Relaxed structures from a DFT study of a C dangling bond (backed by three C) near the interface of SiO2 on diamond(111)

They can include metastable forms and reference structures, such as a clean host or a free molecule. Learned potentials proposed many of the starting structures, and made any amorphous part.

A reaction's end (C200H5O67Si24, net moment 1 μB), relaxed in r2SCAN:
296
Lattice="10.0686 0 0 1.2586 10.8996 0 0.5318 0.5294 20.6019" pbc="T T T"
C 0.137 0.129 0.698
C 2.667 0.126 0.714
C 5.168 0.11 0.667
C 7.689 0.123 0.69
C 1.392 2.315 0.71
C 3.913 2.31 0.679
C 6.428 2.302 0.683
C 8.965 2.306 0.733
C 2.64 4.503 0.726
C 5.167 4.494 0.696
C 7.696 4.477 0.693
C 10.203 4.483 0.749
C 8.932 6.641 0.733
C 1.377 6.658 0.681
C 3.898 6.686 0.724
C 6.424 6.676 0.709
C 5.167 8.844 0.734
C 7.676 8.832 0.709
C 10.198 8.838 0.677
C 2.661 8.853 0.685
C 2.656 1.581 1.213
C 5.169 1.574 1.171
C 7.69 1.574 1.216
C 10.21 1.579 1.224
C 1.386 3.766 1.247
C 3.911 3.765 1.212
C 6.426 3.759 1.2
C 8.953 3.761 1.246
C 2.641 5.95 1.212
C 5.164 5.945 1.238
C 7.677 5.93 1.213
C 10.2 5.927 1.242
C 1.394 8.119 1.184
C 3.911 8.13 1.229
C 6.419 8.121 1.231
C 8.938 8.111 1.216
C 2.655 10.3 1.232
C 5.174 10.293 1.219
C 7.685 10.294 1.22
C 10.204 10.294 1.191
C 5.168 1.577 2.74
C 1.393 8.119 2.748
C 10.203 10.293 2.747
C 2.655 1.582 2.76
C 7.685 1.575 2.757
C 10.209 1.578 2.764
C 1.395 3.758 2.777
C 3.911 3.76 2.758
C 6.425 3.758 2.753
C 8.941 3.758 2.774
C 2.644 5.945 2.761
C 5.166 5.941 2.77
C 7.679 5.932 2.761
C 10.204 5.94 2.772
C 3.904 8.124 2.767
C 6.428 8.117 2.768
C 8.944 8.118 2.759
C 2.654 10.299 2.766
C 5.174 10.303 2.762
C 7.685 10.298 2.76
C 8.945 0.848 3.268
C 1.396 0.853 3.278
C 3.913 0.855 3.271
C 6.425 0.852 3.267
C 2.654 3.033 3.28
C 5.168 3.03 3.265
C 7.683 3.03 3.274
C 10.203 3.031 3.285
C 1.393 5.214 3.286
C 3.906 5.215 3.274
C 6.423 5.21 3.276
C 8.942 5.212 3.282
C 2.648 7.396 3.275
C 5.165 7.395 3.281
C 7.684 7.39 3.275
C 10.204 7.394 3.274
C 1.392 9.57 3.268
C 3.912 9.575 3.28
C 6.427 9.573 3.278
C 8.945 9.571 3.27
C 8.944 0.849 4.811
C 1.395 0.852 4.818
C 3.911 0.855 4.817
C 6.425 0.852 4.812
C 2.654 3.032 4.821
C 5.167 3.03 4.813
C 7.682 3.03 4.814
C 10.202 3.03 4.82
C 1.394 5.214 4.822
C 3.907 5.213 4.817
C 6.424 5.211 4.815
C 8.943 5.213 4.816
C 2.649 7.394 4.818
C 5.167 7.393 4.82
C 7.686 7.391 4.815
C 10.205 7.394 4.816
C 1.393 9.571 4.813
C 3.911 9.575 4.821
C 6.428 9.573 4.817
C 8.946 9.572 4.814
C 1.393 2.304 5.333
C 3.909 2.306 5.335
C 6.425 2.304 5.328
C 8.941 2.301 5.327
C 2.652 4.487 5.335
C 5.165 4.484 5.327
C 7.683 4.485 5.326
C 10.203 4.486 5.329
C 1.394 6.668 5.335
C 3.908 6.666 5.333
C 6.426 6.666 5.329
C 8.945 6.665 5.328
C 2.65 8.847 5.332
C 5.169 8.847 5.333
C 7.687 8.847 5.327
C 10.206 8.845 5.33
C 3.911 11.028 5.334
C 6.427 11.027 5.33
C 8.943 11.025 5.326
C 11.461 11.024 5.327
C 1.392 2.304 6.874
C 3.907 2.307 6.883
C 6.424 2.304 6.87
C 8.941 2.302 6.867
C 2.652 4.487 6.877
C 5.165 4.484 6.869
C 7.684 4.486 6.861
C 10.203 4.486 6.864
C 1.395 6.666 6.877
C 3.909 6.665 6.878
C 6.429 6.667 6.869
C 8.946 6.664 6.866
C 2.651 8.846 6.875
C 5.171 8.847 6.874
C 7.688 8.848 6.867
C 10.207 8.844 6.873
C 3.909 11.027 6.878
C 6.427 11.027 6.872
C 8.943 11.025 6.87
C 11.46 11.024 6.868
C 2.646 1.579 7.4
C 5.167 1.58 7.39
C 7.681 1.576 7.388
C 10.2 1.576 7.383
C 1.392 3.76 7.381
C 3.906 3.761 7.399
C 6.425 3.759 7.375
C 8.941 3.757 7.369
C 2.65 5.939 7.398
C 5.171 5.935 7.383
C 7.683 5.94 7.378
C 10.207 5.939 7.382
C 1.398 8.116 7.399
C 3.908 8.122 7.387
C 6.435 8.124 7.385
C 8.947 8.117 7.376
C 2.648 10.3 7.388
C 5.17 10.3 7.388
C 7.685 10.301 7.386
C 10.202 10.297 7.383
C 5.165 1.583 8.934
C 7.681 1.579 8.94
C 10.193 1.58 8.925
C 1.387 3.76 8.914
C 6.429 3.761 8.908
C 8.941 3.766 8.896
C 5.179 5.937 8.922
C 7.694 5.934 8.918
C 10.198 5.932 8.92
C 3.914 8.125 8.924
C 6.441 8.123 8.929
C 8.948 8.113 8.908
C 2.648 10.295 8.931
C 5.168 10.298 8.927
C 7.687 10.301 8.933
C 10.199 10.296 8.921
C 2.642 1.581 8.957
C 3.906 3.761 8.955
C 2.648 5.937 8.951
C 1.398 8.111 8.958
C 3.9 0.856 9.443
C 8.931 0.853 9.443
C 5.165 3.035 9.445
C 7.697 3.037 9.424
C 10.183 3.035 9.415
C 6.442 5.215 9.441
C 8.944 5.208 9.404
C 5.191 7.403 9.406
C 7.693 7.38 9.441
C 10.207 7.376 9.443
C 8.944 9.571 9.429
C 1.378 0.85 9.456
C 6.425 0.857 9.462
C 2.642 3.035 9.469
C 1.379 5.212 9.453
C 3.915 5.214 9.46
C 2.661 7.39 9.476
C 1.388 9.562 9.451
C 3.911 9.57 9.451
C 6.43 9.574 9.459
H 8.942 5.199 10.489
O 8.899 0.862 10.849
O 7.749 3.059 10.827
O 10.126 3.051 10.814
O 5.257 7.424 10.782
O 3.911 9.535 10.844
O 8.947 9.576 10.838
O 1.362 0.836 10.9
O 3.869 0.862 10.857
O 6.422 0.871 10.889
O 2.625 3.036 10.888
O 5.164 3.03 10.859
O 1.318 5.214 10.877
O 3.938 5.219 10.881
O 6.497 5.212 10.872
O 7.715 7.331 10.859
O 10.207 7.325 10.855
O 2.681 7.386 10.901
O 1.375 9.54 10.865
O 6.438 9.575 10.886
H 3.851 10.457 11.129
Si 1.318 3.735 11.521
Si 6.464 3.722 11.5
Si 4.026 6.719 11.494
Si 8.967 8.113 11.498
Si 11.379 10.997 11.539
Si 6.397 11.046 11.551
O 4.452 6.767 13.026
O 1.072 3.636 13.088
O 6.539 3.602 13.084
O 9.023 8.271 13.08
O 11.302 10.94 13.13
O 6.221 11.102 13.148
H 3.959 9.401 13.275
O 7.172 6.785 14.084
Si 5.548 6.558 14.194
Si 5.84 3.623 14.541
Si 8.478 7.707 14.483
Si 0.83 3.332 14.65
Si 4.893 0.789 14.672
O 4.759 2.417 14.655
O 5.169 5.072 14.721
Si 11.483 11.15 14.724
O 0.745 1.744 14.944
O 9.503 3.928 15.218
O 9.743 6.939 15.179
O 6.338 0.558 15.322
O 2.104 4.053 15.335
O 5.13 7.637 15.291
O 2.527 10.135 15.307
O 8.166 8.939 15.502
O 10.101 10.842 15.51
O 5.002 10.964 15.567
O 6.976 3.58 15.676
Si 8.613 10.426 16.005
Si 8.337 4.119 16.329
Si 3.749 10.273 16.357
O 3.19 6.29 16.506
Si 2.366 4.91 16.674
Si 9.84 6.465 16.736
Si 4.41 7.336 16.687
O 8.408 5.67 16.873
O 3.985 8.839 17.088
O 10.959 5.369 17.164
O 10.255 7.763 17.645
O 8.424 10.598 17.607
O 3.278 11.156 17.637
O 8.473 3.247 17.677
O 3.104 3.86 17.666
O 5.509 6.66 17.67
Si 8.291 3.492 19.242
Si 3.179 3.621 19.245
Si 10.629 7.862 19.221
Si 8.257 10.77 19.193
Si 3.208 10.897 19.222
Si 5.668 6.533 19.252
O 5.685 0.578 19.837
O 1.868 7.14 19.848
O 10.712 9.353 19.842
O 0.664 0.674 19.894
O 3.245 0.651 19.91
O 8.232 0.65 19.876
O 6.968 2.821 19.87
O 9.565 2.845 19.944
O 1.898 2.887 19.89
O 4.449 2.855 19.86
O 5.693 5.042 19.868
O 8.28 4.993 19.865
O 3.127 5.074 19.926
O 9.431 7.1 19.944
O 4.418 7.277 19.924
O 6.942 7.258 19.895
O 8.179 9.324 19.898
O 3.241 9.399 19.858
H 10.734 5.009 20.267
H 5.699 9.372 20.251

A reaction's end (C200H5O67Si24, net moment 1 μB), relaxed in r2SCAN:
296
Lattice="10.0686 0 0 1.2586 10.8996 0 0.5318 0.5294 20.6019" pbc="T T T"
C 0.135 0.131 0.697
C 2.665 0.128 0.713
C 5.167 0.112 0.666
C 7.687 0.125 0.689
C 1.39 2.317 0.709
C 3.912 2.312 0.678
C 6.427 2.304 0.682
C 8.963 2.308 0.734
C 2.638 4.504 0.725
C 5.165 4.497 0.693
C 7.695 4.479 0.692
C 10.2 4.485 0.749
C 8.93 6.643 0.733
C 1.375 6.659 0.68
C 3.896 6.687 0.72
C 6.422 6.678 0.707
C 5.165 8.847 0.732
C 7.674 8.834 0.708
C 10.196 8.84 0.674
C 2.658 8.855 0.683
C 2.654 1.583 1.212
C 5.168 1.576 1.171
C 7.688 1.576 1.216
C 10.209 1.581 1.223
C 1.383 3.768 1.247
C 3.91 3.767 1.21
C 6.424 3.761 1.198
C 8.951 3.763 1.246
C 5.162 5.947 1.234
C 7.675 5.932 1.212
C 10.197 5.929 1.242
C 2.639 5.951 1.21
C 1.392 8.12 1.182
C 3.909 8.132 1.226
C 6.417 8.123 1.229
C 8.936 8.113 1.215
C 2.653 10.302 1.23
C 5.172 10.295 1.217
C 7.683 10.296 1.219
C 10.201 10.296 1.189
C 5.167 1.579 2.739
C 1.39 8.121 2.745
C 10.2 10.296 2.746
C 2.653 1.584 2.758
C 7.683 1.577 2.756
C 10.206 1.58 2.763
C 1.392 3.76 2.776
C 3.909 3.762 2.756
C 6.423 3.76 2.752
C 8.939 3.761 2.774
C 2.642 5.947 2.759
C 5.164 5.942 2.767
C 7.677 5.934 2.76
C 10.202 5.942 2.772
C 3.902 8.126 2.764
C 6.426 8.119 2.765
C 8.942 8.12 2.758
C 2.651 10.301 2.764
C 5.172 10.306 2.759
C 7.683 10.3 2.758
C 1.393 0.856 3.276
C 3.911 0.857 3.269
C 6.424 0.854 3.267
C 8.942 0.851 3.267
C 2.651 3.035 3.279
C 5.166 3.032 3.264
C 7.68 3.032 3.275
C 10.2 3.033 3.285
C 1.39 5.216 3.284
C 3.904 5.216 3.272
C 6.421 5.212 3.275
C 8.939 5.214 3.282
C 2.646 7.397 3.272
C 5.163 7.396 3.277
C 7.682 7.392 3.274
C 10.201 7.396 3.273
C 1.389 9.573 3.265
C 3.909 9.577 3.277
C 6.426 9.575 3.276
C 8.943 9.573 3.269
C 1.392 0.855 4.815
C 3.91 0.858 4.814
C 6.423 0.855 4.812
C 8.941 0.851 4.811
C 2.651 3.034 4.82
C 5.165 3.032 4.813
C 7.679 3.032 4.815
C 10.2 3.032 4.821
C 1.391 5.216 4.821
C 3.905 5.214 4.814
C 6.422 5.213 4.815
C 8.94 5.215 4.817
C 2.646 7.395 4.813
C 5.165 7.394 4.815
C 7.684 7.393 4.814
C 10.202 7.396 4.815
C 1.389 9.573 4.809
C 3.909 9.577 4.816
C 6.426 9.576 4.814
C 8.943 9.574 4.814
C 1.391 2.307 5.333
C 3.907 2.308 5.335
C 6.422 2.305 5.33
C 8.938 2.303 5.329
C 2.649 4.489 5.334
C 5.163 4.486 5.327
C 7.68 4.487 5.327
C 10.2 4.488 5.33
C 1.391 6.67 5.333
C 3.905 6.666 5.327
C 6.423 6.668 5.327
C 8.942 6.668 5.328
C 2.646 8.848 5.324
C 5.168 8.848 5.326
C 7.684 8.849 5.327
C 10.203 8.847 5.329
C 3.908 11.031 5.328
C 6.426 11.03 5.327
C 8.94 11.027 5.328
C 11.457 11.027 5.324
C 1.389 2.306 6.874
C 3.904 2.309 6.883
C 6.422 2.305 6.875
C 8.938 2.304 6.871
C 2.649 4.489 6.877
C 5.163 4.487 6.87
C 7.681 4.488 6.863
C 10.199 4.488 6.866
C 1.392 6.669 6.875
C 3.906 6.664 6.869
C 6.426 6.67 6.867
C 8.943 6.667 6.866
C 2.647 8.848 6.865
C 5.169 8.849 6.864
C 10.204 8.846 6.872
C 7.686 8.85 6.867
C 3.906 11.03 6.87
C 6.426 11.03 6.869
C 8.94 11.027 6.875
C 11.456 11.027 6.865
C 2.643 1.582 7.397
C 5.163 1.581 7.393
C 7.679 1.577 7.396
C 10.198 1.577 7.386
C 1.389 3.762 7.381
C 3.904 3.764 7.399
C 6.422 3.761 7.378
C 8.938 3.758 7.373
C 2.647 5.943 7.395
C 5.168 5.94 7.382
C 7.68 5.942 7.379
C 10.204 5.941 7.382
C 1.395 8.119 7.395
C 3.905 8.118 7.364
C 6.432 8.127 7.382
C 8.944 8.119 7.377
C 2.643 10.304 7.372
C 5.17 10.303 7.371
C 7.681 10.303 7.389
C 10.2 10.299 7.385
C 5.157 1.582 8.94
C 10.195 1.578 8.93
C 1.386 3.762 8.915
C 6.424 3.763 8.912
C 8.938 3.767 8.902
C 5.173 5.945 8.924
C 7.69 5.937 8.919
C 10.196 5.936 8.921
C 3.91 8.132 8.907
C 6.434 8.128 8.928
C 8.945 8.117 8.909
C 2.652 10.295 8.928
C 5.156 10.297 8.922
C 7.68 10.302 8.941
C 10.2 10.297 8.927
C 2.639 1.581 8.953
C 7.679 1.58 8.953
C 3.903 3.765 8.954
C 2.646 5.944 8.951
C 1.398 8.115 8.954
C 3.906 9.573 9.302
C 3.886 0.851 9.445
C 5.159 3.036 9.448
C 7.693 3.039 9.433
C 10.183 3.035 9.418
C 6.435 5.22 9.441
C 8.941 5.211 9.407
C 5.181 7.416 9.404
C 7.688 7.384 9.442
C 10.206 7.38 9.443
C 8.941 9.573 9.434
C 1.385 0.846 9.463
C 6.418 0.857 9.469
C 8.936 0.851 9.454
C 2.64 3.037 9.467
C 1.378 5.216 9.454
C 3.91 5.222 9.457
C 2.663 7.401 9.469
C 1.396 9.563 9.45
C 6.415 9.576 9.458
H 8.94 5.204 10.492
O 7.738 3.066 10.839
O 10.128 3.051 10.818
O 5.223 7.486 10.784
O 8.942 9.577 10.845
O 1.397 0.808 10.889
O 3.827 0.824 10.851
O 8.924 0.844 10.855
O 6.408 0.863 10.898
O 2.628 3.039 10.885
O 5.155 3.031 10.863
O 1.323 5.221 10.879
O 3.93 5.241 10.872
O 6.481 5.226 10.869
O 7.707 7.34 10.86
O 10.209 7.332 10.854
O 2.713 7.451 10.895
O 1.432 9.535 10.862
O 6.368 9.578 10.889
Si 1.323 3.738 11.521
Si 6.448 3.738 11.503
Si 4.028 6.729 11.511
Si 8.966 8.112 11.502
Si 11.425 10.993 11.55
Si 6.366 11.059 11.548
H 3.865 9.587 11.736
O 3.653 9.403 12.662
O 4.514 6.622 13.018
O 1.088 3.638 13.089
O 6.501 3.648 13.089
O 9.017 8.259 13.084
O 11.243 10.98 13.135
H 4.407 9.741 13.155
O 6.189 11.091 13.151
O 7.187 6.769 14.121
Si 5.566 6.523 14.227
Si 8.493 7.697 14.495
Si 0.855 3.325 14.649
Si 5.85 3.616 14.569
Si 4.891 0.787 14.678
O 4.764 2.412 14.664
Si 11.485 11.153 14.719
O 5.207 5.064 14.842
O 0.778 1.738 14.947
O 9.53 3.921 15.221
O 9.761 6.928 15.181
O 6.337 0.539 15.312
O 2.126 4.056 15.331
O 5.104 7.644 15.267
O 2.519 10.129 15.309
O 8.188 8.932 15.511
O 10.108 10.859 15.528
O 4.991 10.951 15.55
O 7.02 3.517 15.662
Si 8.624 10.425 16.007
Si 8.36 4.097 16.326
Si 3.736 10.274 16.356
O 3.186 6.298 16.518
Si 2.376 4.91 16.675
Si 9.848 6.451 16.737
Si 4.408 7.344 16.68
O 8.415 5.653 16.864
O 3.987 8.845 17.089
O 10.966 5.356 17.169
O 10.255 7.752 17.646
O 8.417 10.602 17.607
O 3.279 11.162 17.636
O 8.488 3.238 17.681
O 3.114 3.858 17.666
O 5.514 6.675 17.662
Si 8.293 3.492 19.243
Si 3.179 3.622 19.244
Si 5.667 6.538 19.245
Si 10.627 7.861 19.22
Si 8.255 10.773 19.192
Si 3.206 10.9 19.22
O 5.684 0.581 19.837
O 1.866 7.14 19.848
O 10.71 9.353 19.839
O 0.662 0.676 19.893
O 3.244 0.653 19.909
O 8.231 0.653 19.875
O 6.968 2.823 19.869
O 9.566 2.846 19.947
O 1.897 2.888 19.889
O 4.45 2.856 19.86
O 5.691 5.046 19.864
O 8.28 4.994 19.864
O 3.125 5.075 19.924
O 9.429 7.102 19.945
O 4.417 7.279 19.921
O 6.941 7.26 19.893
O 8.177 9.327 19.897
O 3.239 9.402 19.856
H 5.697 9.374 20.248
H 10.732 5.01 20.267

A reaction's end (C200H5O67Si24, net moment 1 μB), relaxed in r2SCAN:
296
Lattice="10.0686 0 0 1.2586 10.8996 0 0.5318 0.5294 20.6019" pbc="T T T"
C 0.137 0.13 0.699
C 2.667 0.126 0.715
C 5.168 0.11 0.667
C 7.689 0.123 0.691
C 1.392 2.315 0.71
C 3.913 2.31 0.678
C 6.429 2.302 0.683
C 8.965 2.307 0.733
C 2.64 4.503 0.725
C 5.167 4.495 0.695
C 7.696 4.478 0.692
C 10.203 4.483 0.749
C 8.932 6.642 0.733
C 1.377 6.659 0.681
C 3.898 6.686 0.723
C 6.424 6.677 0.708
C 5.167 8.845 0.733
C 7.676 8.833 0.709
C 10.198 8.839 0.677
C 2.66 8.854 0.685
C 2.656 1.581 1.213
C 5.169 1.574 1.171
C 7.69 1.575 1.217
C 10.21 1.579 1.224
C 1.385 3.766 1.247
C 3.911 3.766 1.211
C 6.426 3.76 1.2
C 8.953 3.762 1.245
C 5.164 5.946 1.236
C 7.677 5.931 1.213
C 10.2 5.928 1.242
C 2.641 5.95 1.211
C 1.394 8.119 1.184
C 3.91 8.13 1.229
C 6.419 8.121 1.23
C 8.938 8.112 1.216
C 2.655 10.301 1.232
C 5.174 10.293 1.218
C 7.685 10.295 1.22
C 10.204 10.295 1.192
C 5.168 1.577 2.74
C 1.393 8.12 2.747
C 10.203 10.294 2.748
C 2.655 1.582 2.76
C 7.685 1.576 2.757
C 10.209 1.578 2.764
C 1.394 3.759 2.776
C 3.911 3.761 2.757
C 6.425 3.759 2.752
C 8.941 3.759 2.774
C 2.644 5.946 2.76
C 5.166 5.941 2.769
C 7.679 5.933 2.761
C 10.204 5.941 2.772
C 3.904 8.124 2.767
C 6.428 8.118 2.767
C 8.944 8.118 2.759
C 2.653 10.299 2.766
C 5.174 10.304 2.761
C 7.685 10.298 2.76
C 8.945 0.849 3.268
C 1.396 0.854 3.278
C 3.913 0.855 3.271
C 6.426 0.852 3.267
C 2.653 3.033 3.279
C 5.168 3.03 3.264
C 7.683 3.03 3.274
C 10.203 3.031 3.285
C 1.392 5.215 3.285
C 3.906 5.215 3.273
C 6.423 5.211 3.276
C 8.941 5.212 3.281
C 2.648 7.396 3.275
C 5.165 7.395 3.28
C 7.684 7.39 3.275
C 10.204 7.394 3.274
C 1.392 9.571 3.268
C 3.912 9.576 3.28
C 6.427 9.573 3.278
C 8.945 9.571 3.271
C 8.944 0.849 4.812
C 1.395 0.853 4.818
C 3.911 0.855 4.817
C 6.425 0.853 4.812
C 2.653 3.032 4.82
C 5.167 3.03 4.812
C 7.682 3.03 4.814
C 10.202 3.03 4.82
C 1.394 5.214 4.821
C 3.907 5.213 4.815
C 6.424 5.211 4.815
C 8.942 5.213 4.816
C 2.649 7.394 4.817
C 5.167 7.394 4.819
C 7.686 7.392 4.815
C 10.205 7.395 4.816
C 1.392 9.571 4.813
C 3.911 9.575 4.821
C 6.428 9.574 4.817
C 8.946 9.572 4.814
C 1.393 2.305 5.333
C 3.909 2.307 5.334
C 6.425 2.304 5.328
C 8.941 2.302 5.327
C 2.652 4.487 5.334
C 5.165 4.484 5.326
C 7.682 4.486 5.326
C 10.203 4.486 5.329
C 1.394 6.668 5.334
C 3.907 6.665 5.331
C 6.425 6.667 5.329
C 8.944 6.666 5.328
C 2.649 8.847 5.331
C 5.169 8.847 5.333
C 7.686 8.847 5.327
C 10.205 8.845 5.33
C 3.91 11.028 5.334
C 6.427 11.027 5.33
C 8.943 11.025 5.327
C 11.462 11.024 5.328
C 1.391 2.305 6.873
C 3.907 2.307 6.881
C 6.425 2.304 6.87
C 8.941 2.302 6.867
C 2.651 4.486 6.876
C 5.166 4.484 6.868
C 7.684 4.487 6.86
C 10.202 4.486 6.863
C 1.395 6.666 6.876
C 3.908 6.664 6.874
C 6.428 6.668 6.868
C 8.945 6.665 6.865
C 2.65 8.846 6.874
C 5.17 8.848 6.873
C 7.688 8.848 6.868
C 10.206 8.844 6.874
C 3.909 11.028 6.878
C 6.426 11.028 6.872
C 8.943 11.026 6.872
C 11.461 11.024 6.871
C 2.645 1.581 7.399
C 5.167 1.581 7.389
C 7.682 1.576 7.39
C 10.2 1.577 7.384
C 1.392 3.76 7.38
C 3.906 3.76 7.396
C 6.426 3.76 7.374
C 8.941 3.757 7.368
C 2.649 5.938 7.396
C 5.171 5.935 7.381
C 7.683 5.941 7.378
C 10.206 5.939 7.381
C 1.397 8.116 7.399
C 3.907 8.119 7.383
C 6.434 8.126 7.385
C 8.946 8.117 7.377
C 2.65 10.299 7.393
C 5.169 10.301 7.388
C 7.683 10.302 7.387
C 10.203 10.298 7.385
C 5.165 1.585 8.931
C 7.684 1.58 8.944
C 10.195 1.58 8.925
C 1.387 3.76 8.913
C 6.429 3.761 8.908
C 8.941 3.767 8.895
C 2.647 5.935 8.949
C 5.178 5.936 8.921
C 7.693 5.936 8.919
C 10.197 5.933 8.919
C 3.91 8.122 8.915
C 6.438 8.125 8.932
C 8.947 8.114 8.908
C 2.651 10.296 8.939
C 5.164 10.304 8.927
C 7.686 10.303 8.936
C 10.199 10.296 8.924
C 2.642 1.583 8.954
C 3.906 3.76 8.95
C 1.398 8.111 8.958
C 3.897 0.863 9.446
C 5.166 3.035 9.443
C 7.698 3.037 9.425
C 10.182 3.036 9.413
C 6.442 5.215 9.441
C 8.944 5.209 9.404
C 5.185 7.402 9.399
C 7.691 7.382 9.443
C 10.205 7.376 9.443
C 8.943 9.573 9.43
C 1.383 0.855 9.466
C 6.426 0.86 9.462
C 8.935 0.852 9.451
C 2.641 3.037 9.466
C 1.378 5.211 9.453
C 3.914 5.21 9.453
C 2.66 7.388 9.472
C 1.39 9.562 9.455
C 3.907 9.574 9.45
C 6.426 9.581 9.453
H 8.943 5.198 10.489
O 3.869 0.889 10.847
O 7.75 3.062 10.828
O 10.119 3.06 10.811
O 5.235 7.43 10.787
O 3.874 9.589 10.843
O 8.936 9.576 10.839
O 8.912 0.85 10.855
O 1.367 0.863 10.887
O 6.428 0.868 10.889
O 2.627 3.045 10.884
O 5.169 3.034 10.857
O 1.319 5.214 10.877
O 3.941 5.203 10.875
O 6.494 5.218 10.872
O 7.708 7.339 10.861
O 10.203 7.324 10.854
O 2.68 7.378 10.902
O 1.379 9.538 10.865
O 6.409 9.593 10.899
H 4.708 9.191 11.125
Si 1.316 3.732 11.518
Si 6.466 3.726 11.5
Si 4.009 6.687 11.497
Si 8.967 8.115 11.499
Si 11.422 11.002 11.534
Si 6.38 11.093 11.553
O 4.454 6.76 13.022
O 1.073 3.638 13.087
O 6.532 3.61 13.084
O 9.021 8.268 13.081
O 11.319 10.942 13.127
O 6.218 11.119 13.151
H 3.927 9.429 13.286
O 7.168 6.79 14.09
Si 5.545 6.557 14.201
Si 5.839 3.626 14.545
Si 8.477 7.71 14.486
Si 0.832 3.333 14.648
Si 4.89 0.796 14.678
O 4.756 2.424 14.663
O 5.165 5.074 14.729
Si 11.487 11.152 14.718
O 0.75 1.746 14.948
O 9.504 3.93 15.218
O 9.741 6.939 15.181
O 6.335 0.562 15.326
O 2.104 4.059 15.333
O 5.116 7.64 15.288
O 2.525 10.135 15.313
O 8.166 8.943 15.501
O 10.1 10.847 15.502
O 5 10.967 15.57
O 6.978 3.584 15.675
Si 8.616 10.431 16.003
Si 8.34 4.119 16.329
Si 3.747 10.277 16.36
O 3.187 6.293 16.512
Si 2.364 4.911 16.675
Si 9.839 6.465 16.738
Si 4.406 7.341 16.691
O 8.407 5.671 16.875
O 3.986 8.843 17.093
O 10.957 5.368 17.167
O 10.255 7.764 17.646
O 8.429 10.599 17.606
O 3.277 11.161 17.639
O 8.473 3.247 17.676
O 3.103 3.86 17.666
O 5.509 6.664 17.668
Si 8.291 3.492 19.242
Si 3.178 3.621 19.244
Si 10.629 7.863 19.221
Si 8.259 10.771 19.192
Si 3.208 10.899 19.223
Si 5.668 6.535 19.251
O 5.686 0.578 19.836
O 1.868 7.14 19.848
O 10.712 9.354 19.842
O 0.664 0.675 19.895
O 3.245 0.651 19.91
O 8.233 0.651 19.876
O 6.968 2.821 19.87
O 9.565 2.845 19.944
O 1.898 2.887 19.89
O 4.449 2.855 19.86
O 5.693 5.043 19.867
O 8.28 4.993 19.864
O 3.126 5.074 19.925
O 9.431 7.101 19.944
O 4.419 7.278 19.923
O 6.943 7.259 19.894
O 8.179 9.325 19.898
O 3.241 9.4 19.858
H 5.699 9.373 20.25
H 10.734 5.009 20.266
